DFT results

GeSiO4 (Cmmm), +1% biaxial strain in the (001) plane
functional: rigid-ion Morse (force field)
volume per atom: 9 Å³/atom